Calculated properties

At the r2SCAN+U+rVV10 shifted to the HSE06 gap level, Cs3ZnMn2Cl9 [R3m] shows a refractive index at long wavelengths of 1.77, an electronic permittivity of 3.14, a refractive index at 589 nm of 1.80, a birefringence at long wavelengths of 0.011, a birefringence at 589 nm of 0.012 and a Abbe number of 41.

At the r2SCAN+rVV10 shifted to the HSE06 gap level, BeKRbI4 [P21/m, #11] shows a refractive index at long wavelengths of 1.86, an electronic permittivity of 3.46, a refractive index at 589 nm of 1.91, a birefringence at long wavelengths of 0.007, a birefringence at 589 nm of 0.008 and a Abbe number of 27.

At the r2SCAN+rVV10 shifted to the HSE06 gap level, VTeI [P21/m, #11] shows a refractive index at long wavelengths of 3.18, an electronic permittivity of 10.1, a refractive index at 589 nm of 2.83, a birefringence at long wavelengths of 0.290, a birefringence at 589 nm of 0.394 and an onset of direct absorption at 1 per μm of 1.08 eV.

At the r2SCAN+rVV10 shifted to the HSE06 gap level, C18H17N3O [P21, #4] shows a refractive index at long wavelengths of 1.80, an electronic permittivity of 3.25, a refractive index at 589 nm of 1.87, a birefringence at long wavelengths of 0.253, a birefringence at 589 nm of 0.335 and a Abbe number of 14.

At the r2SCAN+rVV10 shifted to the HSE06 gap level, SnSeS [C2/m, #12] shows a refractive index at long wavelengths of 2.77, an electronic permittivity of 7.66, a refractive index at 589 nm of 3.04, a birefringence at long wavelengths of 0.179, a birefringence at 589 nm of 0.220 and an onset of direct absorption at 1 per μm of 1.97 eV.

According to r2SCAN+rVV10 shifted to the HSE06 gap, C8H6AgN3 [P21/c, #14] has a refractive index at long wavelengths of 1.99, an electronic permittivity of 3.95, a refractive index at 589 nm of 2.11, a birefringence at long wavelengths of 0.061, a birefringence at 589 nm of 0.105 and a Abbe number of 9.4.

According to r2SCAN+rVV10 shifted to the HSE06 gap, YBaKBr6 [P-31c, #163] has a refractive index at long wavelengths of 1.73, an electronic permittivity of 2.98, a refractive index at 589 nm of 1.76, a birefringence at long wavelengths of 0.025, a birefringence at 589 nm of 0.026 and a Abbe number of 32.

According to r2SCAN+U+rVV10 shifted to the HSE06 gap, InMnF3 [P-1, #2] has a refractive index at long wavelengths of 2.03, an electronic permittivity of 4.14, a refractive index at 589 nm of 2.29, a birefringence at long wavelengths of 0.519, a birefringence at 589 nm of 0.941 and an onset of direct absorption at 1 per μm of 2.66 eV.

At the r2SCAN+rVV10 shifted to the HSE06 gap level, C9H7BrN2O4 [P21, #4] shows a refractive index at long wavelengths of 1.77, an electronic permittivity of 3.13, a refractive index at 589 nm of 1.81, a birefringence at long wavelengths of 0.303, a birefringence at 589 nm of 0.342 and a Abbe number of 23.

According to r2SCAN+rVV10 shifted to the HSE06 gap, C2H7N11 [P-1, #2] has a refractive index at long wavelengths of 1.72, an electronic permittivity of 2.96, a refractive index at 589 nm of 1.75, a birefringence at long wavelengths of 0.421, a birefringence at 589 nm of 0.454 and a Abbe number of 31.

At the r2SCAN+rVV10 shifted to the HSE06 gap level, C4H7N8NaO3 [P-1] shows a refractive index at long wavelengths of 1.73, an electronic permittivity of 3.01, a refractive index at 589 nm of 1.77, a birefringence at long wavelengths of 0.419, a birefringence at 589 nm of 0.468 and a Abbe number of 25.

At the r2SCAN shifted to the HSE06 gap level, BeS [R3m, #160] shows a refractive index at long wavelengths of 2.22, an electronic permittivity of 4.93, a refractive index at 589 nm of 2.28, a birefringence at long wavelengths of 0.003, a birefringence at 589 nm of 0.003 and a Abbe number of 33.

At the r2SCAN+rVV10 shifted to the HSE06 gap level, Cs2N2Te [R-3m, #166] shows a refractive index at long wavelengths of 2.06, an electronic permittivity of 4.25, a refractive index at 589 nm of 2.40, a birefringence at long wavelengths of 0.009, a birefringence at 589 nm of 0.074 and an onset of direct absorption at 1 per μm of 2.47 eV.

At the r2SCAN+rVV10 shifted to the HSE06 gap level, PtSe2Br2 [C2/m, #12] shows a refractive index at long wavelengths of 3.35, an electronic permittivity of 11.2, a refractive index at 589 nm of 4.55, a birefringence at long wavelengths of 0.692, a birefringence at 589 nm of 1.834 and an onset of direct absorption at 1 per μm of 1.55 eV.

According to r2SCAN+rVV10 shifted to the HSE06 gap, C2I2F4 [P21/c, #14] has a refractive index at long wavelengths of 1.83, an electronic permittivity of 3.36, a refractive index at 589 nm of 1.90, a birefringence at long wavelengths of 0.336, a birefringence at 589 nm of 0.401 and a Abbe number of 17.

At the r2SCAN+U shifted to the HSE06 gap level, V4Fe2O13 [P21/c, #14] shows a refractive index at long wavelengths of 2.07, an electronic permittivity of 4.30, a refractive index at 589 nm of 2.17, a birefringence at long wavelengths of 0.047, a birefringence at 589 nm of 0.048 and a Abbe number of 15.

At the r2SCAN+U+rVV10 shifted to the HSE06 gap level, WCsBr6 [R3m, #160] shows a refractive index at long wavelengths of 2.22, an electronic permittivity of 4.92, a refractive index at 589 nm of 2.23, an onset of direct absorption at 1 per μm of 1.24 eV, a calculated onset above band gap of 0.21 eV and an onset of direct absorption at 10 per μm of 1.27 eV.

According to r2SCAN shifted to the HSE06 gap, MnY2Na3S6 [C2/m, #12] has a refractive index at long wavelengths of 2.47, an electronic permittivity of 6.08, a refractive index at 589 nm of 2.50, a birefringence at long wavelengths of 0.246, a birefringence at 589 nm of 0.398 and an onset of direct absorption at 1 per μm of 0.92 eV.

According to r2SCAN+rVV10 shifted to the HSE06 gap, W2ZrO8 [P-3m1, #164] has a refractive index at long wavelengths of 1.98, an electronic permittivity of 3.90, a refractive index at 589 nm of 2.02, a birefringence at long wavelengths of 0.030, a birefringence at 589 nm of 0.032 and a Abbe number of 31.

According to r2SCAN+U shifted to the HSE06 gap, Mo2FeBi3O12 [C2/c, #15] has a refractive index at long wavelengths of 2.31, an electronic permittivity of 5.33, a refractive index at 589 nm of 2.41, a birefringence at long wavelengths of 0.094, a birefringence at 589 nm of 0.124 and a Abbe number of 17.

According to r2SCAN+rVV10 shifted to the HSE06 gap, Sr2Sb2S5 [P21/c] has a refractive index at long wavelengths of 2.48, an electronic permittivity of 6.15, a refractive index at 589 nm of 2.72, a birefringence at long wavelengths of 0.168, a birefringence at 589 nm of 0.245 and an onset of direct absorption at 1 per μm of 2.64 eV.

According to r2SCAN+rVV10 shifted to the HSE06 gap, Cd3SrBr8 [R-3m, #166] has a refractive index at long wavelengths of 1.93, an electronic permittivity of 3.71, a refractive index at 589 nm of 1.98, a birefringence at long wavelengths of 0.028, a birefringence at 589 nm of 0.029 and a Abbe number of 26.

At the r2SCAN+rVV10 shifted to the HSE06 gap level, BaH2Br4 [Fdd2] shows a refractive index at long wavelengths of 1.84, an electronic permittivity of 3.37, a refractive index at 589 nm of 1.87, a birefringence at long wavelengths of 0.218, a birefringence at 589 nm of 0.238 and a Abbe number of 32.

According to r2SCAN+U shifted to the HSE06 gap, Sr6Co4O13 [C2/m] has a refractive index at long wavelengths of 2.42, an electronic permittivity of 5.83, a refractive index at 589 nm of 2.99, a birefringence at long wavelengths of 0.231, a birefringence at 589 nm of 0.770 and an onset of direct absorption at 1 per μm of 2.13 eV.

At the r2SCAN+rVV10 shifted to the HSE06 gap level, C13H11CoNO6 [P-1, #2] shows a refractive index at long wavelengths of 1.76, an electronic permittivity of 3.10, a refractive index at 589 nm of 1.80, a birefringence at long wavelengths of 0.398, a birefringence at 589 nm of 0.441 and a Abbe number of 26.

At the r2SCAN shifted to the HSE06 gap level, WLaB4 [Pbam, #55] shows a refractive index at long wavelengths of 5.20, an electronic permittivity of 27.1, a refractive index at 589 nm of 4.05, a birefringence at long wavelengths of 0.349, a birefringence at 589 nm of 0.353 and an onset of direct absorption at 1 per μm of 0.57 eV.

At the r2SCAN+rVV10 shifted to the HSE06 gap level, C5H6ClNO5 [P-1, #2] shows a refractive index at long wavelengths of 1.72, an electronic permittivity of 2.96, a refractive index at 589 nm of 1.76, a birefringence at long wavelengths of 0.326, a birefringence at 589 nm of 0.374 and a Abbe number of 24.

According to r2SCAN+rVV10 shifted to the HSE06 gap, W3Se4S2 [P-6m2] has a refractive index at long wavelengths of 3.37, an electronic permittivity of 11.4, a refractive index at 589 nm of 4.11, a birefringence at long wavelengths of 0.715, a birefringence at 589 nm of 1.431 and an onset of direct absorption at 1 per μm of 1.91 eV.

At the r2SCAN+rVV10 shifted to the HSE06 gap level, HoRbSiSe4 [P21/m, #11] shows a refractive index at long wavelengths of 2.31, an electronic permittivity of 5.34, a refractive index at 589 nm of 2.43, a birefringence at long wavelengths of 0.105, a birefringence at 589 nm of 0.135 and a Abbe number of 14.

At the r2SCAN+rVV10 shifted to the HSE06 gap level, LiKI2 [Cmcm, #63] shows a refractive index at long wavelengths of 1.79, an electronic permittivity of 3.20, a refractive index at 589 nm of 1.83, a birefringence at long wavelengths of 0.006, a birefringence at 589 nm of 0.005 and a Abbe number of 27.

According to r2SCAN+rVV10 shifted to the HSE06 gap, C6H4N10S2Zn [C2/c, #15] has a refractive index at long wavelengths of 1.88, an electronic permittivity of 3.54, a refractive index at 589 nm of 1.97, a birefringence at long wavelengths of 0.379, a birefringence at 589 nm of 0.373 and an onset of direct absorption at 1 per μm of 2.62 eV.

At the r2SCAN+rVV10 shifted to the HSE06 gap level, AuAsO4 [Cc, #9] shows a refractive index at long wavelengths of 2.02, an electronic permittivity of 4.08, a refractive index at 589 nm of 2.09, a birefringence at long wavelengths of 0.437, a birefringence at 589 nm of 0.502 and a Abbe number of 19.